rutile O2Sn (space group P42/mnm, no. 136), substitutional Ca impurity at the Sn site (Ca_Sn), net charge -1, electron spin 1/2, roughly Cs local symmetry by r2SCAN on HSE06 geometries => total spin population on the Ca atoms -0.01 electrons, total spin population on the O atoms 1.03 electrons, total spin population on the Sn atoms -0.02 electrons
monoclinic HfO2 (space group P21/c), Ca on Hf's site next to W on Hf's site, charge -2, spin 1, about C1 symmetry by DD-PBE0 on HSE06 geometries => total spin population on the Ca atoms 0.00 electrons, total spin population on the Hf atoms 0.08 electrons, total spin population on the O atoms 0.44 electrons, total spin population on the W atoms 1.48 electrons